Computed values

A complex of a zirconium substitutional on hafnium and a strontium substitutional on hafnium in monoclinic HfO2 (charge -1, spin 1/2, about C1 symmetry, nucleus: Hf with 7 O at 2.03 to 2.28 Å, 3.89 Å from the atom with the most spin) was studied in DFT-HSE06 (remark: the isotropic part lacks core polarization), where its smallest-magnitude principal value of the ¹⁷⁷Hf hyperfine tensor equals 4.27 MHz, its ¹⁷⁷Hf A-tensor eigenvalue of intermediate magnitude equals 4.39 MHz and its ¹⁷⁷Hf principal hyperfine coupling constant (largest in magnitude) equals 14.3 MHz. An O atom (bonded to 3 In and 1 Zn; 2.71 Å from the defect) at an O vacancy with one H 3.7 Å away (charge -1; as H on metal; the missing O was bonded to 3 In; the metals nearest to the vacant site are In at 1.9 Å, In at 2.0 Å, In at 2.4 Å, In at 2.7 Å and Zn at 4.0 Å) in amorphous In-Zn oxide (In:Zn = 5:1) was studied in DFT-r2SCAN (remark: such values missed their lab check; a learned potential made the glass; the structure isn't a minimum in HSE06; it may ionize in a larger cell; metals trap two of the electrons, and in HSE06 such forms are almost never as stable as charge +1), where its ¹⁷O quadrupole coupling constant (C_Q) equals 3.75 MHz and its quadrupolar asymmetry parameter η_Q equals 0.54. Within ωB97X-D3(BJ), the transition state of the gas-phase ligand exchange Cu(acac)2 + SiCl4 → Cu(acac)Cl + SiCl3OC(CH3)(CHC(CH3)(O)) (doublet path, step 1 of 2; acac: acetylacetonate) is found to have a Si-O bond distance (bond that forms during the reaction) of 1.81 Å and a Mayer bond order of the Si–O bond formed in the reaction of 0.73. Within r2SCAN+rVV10, Sn_3 cluster supported on a MoSe2 monolayer (lowest-energy flat-lying configuration) is found to have a shortest Sn-Sn distance in the cluster of 3.00 Å, a nearest-neighbor distance to a surface Se atom of 2.71 Å, a cluster charge by Bader (QTAIM) partitioning of 0.40 e, a net spin magnetization of the cluster by Hirshfeld partitioning of 0.0 Bohr magnetons and an E_adh (vs. isolated cluster at its as-adsorbed geometry, positive if bound) of 1.36 eV. Within r2SCAN+rVV10, an adsorbed Pt monomer on Cu(110) stretched biaxially by 1.5% is found to have a shortest distance to an Cu atom at the transition state of the lowest-barrier hop of 2.39 Å, an elevation above the unadsorbed surface's outermost atom at the activated state of the easiest hop of 1.14 Å, a Bader charge in the transition state (TS) of the easiest hop of -0.59 e and an adatom spin moment magnitude (Hirshfeld) at the lowest-barrier hopping saddle point of 0.00 Bohr magnetons. In-site-doped In2O3 (Ia-3) with [Se]/([Se] + [In]) = 3.12% (9.5×10²⁰ cm⁻³) (neutral dopant in a periodic supercell, site coordinated by 6 O, undoped r2SCAN lattice parameters, site symmetry 1, without SOC) was studied in HSE06 on r2SCAN geometries (remark: this method missed its lab check; another form is close in energy, and other methods may prefer it), where its shift of the absorption onset to higher energy on filling the rigid bands of the undoped host with as many electrons equals 1.213 eV, its m*_opt (undoped host, rigid bands, same electron concentration) equals 0.375 m₀ and its rigid-band unscreened plasma energy of the pristine host at equal electron density equals 1.87 eV. Within DFT-HSE06, an N dangling bond (backed by two Si and one Ga) with added H near the interface of Si3N4 on the polar faces of Al0.25Ga0.75N (1.3 Å into the amorphous Si3N4 from interface 1, the metal face, (0001), of Al0.25Ga0.75N against Si3N4) (remark: one site in one model; shallow levels aren't counted; a lower structure may be missing; a form with H as a separate proton is probably lower) is found to have an equilibrium defect charge state across the full band gap of Al0.25Ga0.75N of 0.00 e. Within PBEsol + non-self-consistent spin-orbit coupling on rescaled r2SCAN geometries, an unsupported (100) film with a thickness of 1.68 nm, made of orthorhombic PdSi (space group Pnma, orthorhombic) (24-atomic-layer slab, both surfaces Si-terminated, unrelaxed spacing of 0.97 Å to the subsurface Pd layer, T = 300 K, transport along [010]) (remark: not checked against measurements) is found to have a conductance per unit width in the ballistic limit (Fermi energy shifted by -0.2 eV) of 9.23 G₀/nm, a conductance per unit width in the ballistic limit (Fermi energy shifted by -0.1 eV) of 8.49 G₀/nm, a conductance per unit width in the ballistic limit (Fermi energy shifted by +0.1 eV) of 8.21 G₀/nm and a conductance per unit width in the ballistic limit (Fermi energy shifted by +0.2 eV) of 8.40 G₀/nm. Within DFT-r2SCAN, an O atom (bonded to 4 Zn; 3.70 Å from the defect) at an O vacancy with one H 3.7 Å away (charge -1; as H on metal; the missing O was bonded to 2 Ga and 1 Zn; the metals nearest to the vacant site are Zn at 1.4 Å, In at 1.9 Å, Zn at 2.3 Å, Ga at 3.0 Å and Zn at 3.3 Å) in amorphous In-Ga-Zn oxide (In:Ga:Zn = 1:1:2) (remark: such values missed their lab check; a learned potential made the glass; metals trap two of the electrons, and in HSE06 such forms are almost never as stable as charge +1) is found to have a ¹⁷O quadrupole coupling constant (C_Q) of 1.15 MHz and a quadrupolar asymmetry parameter η_Q of 0.63. an unsupported (110) slab of rutile TiO2 (space group P42/mnm) containing 6 cation layers (unpassivated slab, 2×1 in-plane supercell, 1 Ge in place of Ti per 38 Å², dopants in the outermost cation plane) was studied in r2SCAN+rVV10 (remark: not checked against measurements), where its average effective coordination number of Ge equals 4.9, its mean Ge bond distance equals 1.862 Å, its mean QTAIM charge of Ge equals 2.47 e and its mean change in the vectors of bonds distant from the dopant sites equals 0.00 Å. Within PBEsol on HSE06 geometries, a complex of a sulfur substitutional on oxygen and a gallium substitutional on silicon in alpha-quartz O2Si (space group P3_221, trigonal) (charge 0, spin 1/2, about C1 symmetry, nucleus: O with 1 Si at 1.59 Å and 1 Ga at 1.79 Å, 2.89 Å from the atom with the most spin) is found to have an a_iso(¹⁷O) of -12.4 MHz, an electron–nuclear dipolar coupling constant T for ¹⁷O (A∥ = A_iso + 2T) of -14.0 MHz, an eQV_zz/h at the ¹⁷O nucleus of -4.11 MHz and an atomic spin population (Voronoi partitioning) of 0.088 electrons. The reaction N-AlMe(OiPr)* + N2H4 → N-Al(OiPr)(NHNH2)* + CH4 (co-reactant's ligand exchange; following N-H* + AlMe2(OiPr) → N-AlMe(OiPr)* + CH4; the grafted Al is bonded to one N and two NH2 of the surface) on β-Si3N4(0001) terminated with 6.0 NH2 and 6.0 NH groups per nm² (cell area 1.50 nm²) was studied in r2SCAN+rVV10, where its μ_after − μ_before for the surface in this step (per cell, outward component, without any gaseous product) equals 0.26 e Å. cubic SrTiO3 (Pm-3m) with Hf on 6.25% of the Ti sites (1.0×10²¹ cm⁻³) (periodic array of neutral dopants, at the undoped r2SCAN lattice, no spin-orbit coupling) was studied in DFT-r2SCAN (remark: the same calculation in HSE06 missed its lab check; forms that distort the whole host were lower), where its calculated change in the gap between the host-like VBM and CBM on doping equals 0.063 eV. An O atom (neighbours Ga at 1.85 Å (which has 4 O), Zn at 2.02 Å (4 O), Ga at 2.15 Å (6 O), In at 2.17 Å (5 O); 3.77 Å from the defect) at an O vacancy (charge +2; the missing O was bonded to 1 In, 2 Ga and 1 Zn; nearest metals In at 2.0 Å, Ga at 2.0 Å, Zn at 2.2 Å, Ga at 2.4 Å and Ga at 3.4 Å) in amorphous In-Ga-Zn oxide (In:Ga:Zn = 2:3:1) (1 eV broadening, energy scale calibrated to ZnO's measured peak) was studied in r2SCAN with half a core hole (remark: such values missed their lab check; a learned potential made the glass; includes a lasting rearrangement of the glass), where its oxygen K-edge XAS onset (0.25 Mb cross-section threshold) equals 532.67 eV, its O K-edge XAS centroid (528–548 eV) equals 538.93 eV, its location of the 1st of 3 maxima in the O K-edge absorption cross-section equals 535.2 eV, its E_peak (O K-edge XAS, 2nd of 3 peaks) equals 538.9 eV and its photon energy at the 3rd of 3 O K-edge absorption maxima equals 542.9 eV. the second saddle point on the path by which F⁻ cleaves the Si–O bond of the SiO2 model compound SiF3-OSi(OH)3 in water (4 further explicit waters, etchant at 1 mol/L, associative path; at this point: Si-O forms) was studied in ωB97M-V/SMD//B3LYP-D4, where its Wiberg bond order (WBO) of the silicon–oxygen bond to the leaving group equals 0.65, its net atomic charge of the silicon centre from intrinsic atomic orbitals equals 2.02 e, its IAO charge on the leaving O equals -1.04 e and its Wiberg bond index of the forming Si–O bond equals 0.08. the reaction AlH3(N(CH3)3)* → AlH3* + N(CH3)3* on Al-terminated Al3Ta(110) precovered with 7.2 Br per nm² (1.4 nm² cell) was studied in harmonic transition-state theory on rev-vdW-DF2 (remark: this method missed its lab check on clean surfaces' barriers; the surface itself rearranges; the layer has a lower arrangement that the search missed; may include a further rebuilding of the surface; the saddle is mainly another motion than the bond's breaking; may be too fast, as any rise to the separated fragments isn't counted), where its log10 k_fwd (s⁻¹) at 200 °C equals 6.0, its log10 k_fwd (s⁻¹) at 300 °C equals 7.2 and its log10 k_fwd (s⁻¹) at 400 °C equals 8.1. Within DFT-HSE06, a C atom (bonded to 1 C at 1.57 Å and 3 Si at 1.93 to 1.95 Å; 1.7 Å from the defect's centre; 3.9 Å into the 4H-SiC from the interface) at a Si vacancy (charge +1; spin moment 1 μB; 5.3 Å into the 4H-SiC from the interface) in a stack of SiO2 layer on the 4H-SiC(11-20) surface (remark: one small model of the interface; atoms move off their sites) is found to have a ground-state IAO charge of C of -0.74 e. F on N's site with added H near the interface of Al2O3 on GaN(0001) (4.7 Å into the GaN from interface 1, the Ga face, (0001), of GaN against Al2O3) was studied in DFT-HSE06 (remark: one site in one model), where its total spin magnetization in charge state +1 equals 0.00 Bohr magnetons. Within DFT-r2SCAN, an ordered alloy with Fe substituting for 1 of 8 Ti atoms in NTi (space group Fm-3m, cubic) (neutral Ti7FeN8 cell of symmetry Fm-3m, in tension along [100], other stresses relaxed) is found to have a true stress at 1% tensile strain of 4.72 GPa, a true stress at 2.5% tensile strain of 10.9 GPa, a true stress at 5% tensile strain of 19.1 GPa, a true stress at 7.5% tensile strain of 25.1 GPa, a true stress at 10% tensile strain of 29.1 GPa and a true stress at 12.5% tensile strain of 31.4 GPa. A complex of a strontium substitutional on zirconium and a fluorine substitutional on oxygen in baddeleyite (O2Zr) (charge 0, spin 1/2, on the O site with 3 Zr at a mean 2.09 Å, about C1 symmetry, nucleus: Zr with 7 O at 2.04 to 2.31 Å, 3.94 Å from the atom with the most spin) was studied in r2SCAN on HSE06 geometries (remark: this charge is never the stable one; the sign means little, as η is near 1), where its ⁹¹Zr nuclear quadrupole coupling constant (NQCC) equals -22.1 MHz. initially unpassivated InP(110) with oxygen adsorbed to an areal density of 4.1 atoms/nm² (1.47 nm² supercell) was studied in HSE06//r2SCAN+rVV10 (remark: a rebuilt layer, which a real surface needn't reach; r2SCAN+rVV10 missed its lab check on level shifts), where its valence-band maximum (VBM) of the upper half-slab on the absolute vacuum scale equals -5.58 eV and its conduction band minimum of the slab's upper half relative to vacuum equals -3.74 eV. Within PW6B95-D3(BJ)//ωB97X-D3(BJ), the gas-phase ligand exchange Rh(hfac)(CO)2 + SiH2Cl2 → RhCl(CO)2 + SiH2ClOC(CF3)(CHC(CF3)(O)) (hfac: hexafluoroacetylacetonate) (remark: not checked against measurements) is found to have a molar reaction enthalpy Δ_rH at T = 298 K of 108.1 kJ mol⁻¹. Within HSE06 on r2SCAN geometries, an isolated Ni atom dissolved in low-density a-SiO2 (in charge state +2, E_F = (E_VBM + E_CBM)/2, averaged over the most favourable site per cell) (remark: not checked against measurements; the glass is a bond-switching model) is found to have an E_sol (ref. free Ni atom) of -0.36 eV. An O atom (bonded to 2 Ga and 1 Zn at 1.85 to 2.04 Å) in a-InGaZnO (In:Ga:Zn = 1:3:2) (non-defective cell, melt-quench realization 6) was studied in LAK on r2SCAN geometries (remark: such values missed their lab check; a learned potential made the glass), where its ¹⁷O quadrupole coupling constant (C_Q) equals 5.31 MHz. A palladium substitutional on hafnium in ordered Hf0.5Zr0.5O2 (space group P-1, triclinic) (ordered structure, atoms exchanged with the bulk elements) was studied in DFT-HSE06 (remark: a hybrid suits this metal reservoir poorly; not checked against measurements), where its formation energy ΔE_f with the Fermi level at the center of the bandgap equals 10.45 eV, its equilibrium charge state for a mid-gap Fermi level equals -2 e, its E_f(q = 0, E_F = E_VBM) equals 11.21 eV, its E_f(q = -1, E_F = E_VBM) equals 13.50 eV, its E_f(q = -2, E_F = E_VBM) equals 15.90 eV and its E_f(q = -3, E_F = E_VBM) equals 20.14 eV. Within CCSD(T)//ωB97X-D3(BJ), the bimolecular gas-phase abstraction step SiCl3 + VOCl3 → SiCl4 + VOCl2 (remark: the same calculation in ωB97M-V missed its lab check on transition metals' reaction enthalpies) is found to have a molar reaction enthalpy Δ_rH at T = 298 K of -141.7 kJ mol⁻¹. Within optB88-vdW//rev-vdW-DF2, the reaction Ru(C6H6)(chd)* → Ru(cyclo[CH2CHCHCHCHCH])(C6H6)* + H* on Al/Ru-terminated RuAl(110) (chd: 1,3-cyclohexadiene) (remark: the same calculation in rev-vdW-DF2 missed its lab check; the barrier may be too low, as DFT didn't follow the whole path) is found to have an activation barrier relative to the adsorbed reactant of 0.59 eV and a transition-state energy relative to the gas-phase reactant of -0.50 eV. A Ga atom (bonded to 5 O; 3.82 Å from the defect) at an O vacancy holding one H (charge +1; as H on metal; the missing O was bonded to 3 Ga; nearest metals Ga at 1.7 Å, Ga at 2.1 Å, Ga at 2.2 Å, Ga at 3.4 Å and Ga at 3.6 Å) in amorphous indium-gallium oxide (1:5 In:Ga) was studied in DFT-r2SCAN (remark: not checked against measurements; a learned potential made the glass; the structure isn't a minimum in HSE06; without the cell's charged background, about 0.2 eV higher per unit of positive charge; with the core hole its sign may differ), where its initial-state ΔBE(Ga 1s) vs. the Ga mean in the defect-free film equals -0.21 eV and its initial-state Ga 1s core-level binding energy shift relative to the same atom in the defect-free structure equals 0.00 eV. Vacancy-assisted indium migration in cubic Ni3Si (space group Pm-3m, cubic) (from substitutional In on the Ni sublattice plus an Ni vacancy, the most stable pair having In on an Si site) was studied in DFT-r2SCAN, where its Q_B(In, TS) from Bader charge analysis equals 0.50 e, its m_In at the TS equals 0 Bohr magnetons, its saddle-point relaxation volume equals 9.2 Å^3, its closest In-Ni contact in the saddle-point configuration equals 2.48 Å and its closest In-Si contact in the saddle-point configuration equals 2.68 Å. a bilayer of GaSe-type GaInSe2 (Se-Ga-In-Se from the bottom) on ZrSe2 midway between AbC AccA and AbC BaaB stacking (site order bottom to top, uppercase = anion, coherently strained layers) was studied in rev-vdW-DF2 (remark: not checked against measurements), where its out-of-plane potential difference (top minus bottom, in vacuum) equals -210.6 mV. Within PBEsol on rescaled r2SCAN geometries, a free-standing 1.13 nm thick (11-20) film of MoP (space group P-6m2) (7 atomic layers, with 5.6 N atoms/nm² adsorbed in an ordered layer on the top face, 300 K, current along [0001]) (remark: not checked against measurements; functionals differ widely on its moments) is found to have a width-normalized ballistic conductance of 7.05 G₀/nm, a ballistic conductance per unit cross-sectional area of 0.486 ×10¹⁵ S/m², a (G_bal/A)/(G_bal/A)_bulk of 0.640 and a conductivity relative to bulk at the same constant relaxation time of 0.234. Within rev-vdW-DF2 + harmonic transition-state theory, inward diffusive transport of N at the mixed Si–Ti termination of TiSi(210) (axes b < c < a, 1.0 N atoms/nm², from its most stable site up to 2.15 Å deep to that 2.15 to 4.3 Å deep) (remark: not checked against measurements) is found to have a lg(k/s⁻¹) at 200 °C of -3.0, a lg(k/s⁻¹) at 300 °C of -0.2 and a lg(k/s⁻¹) at 400 °C of 1.8.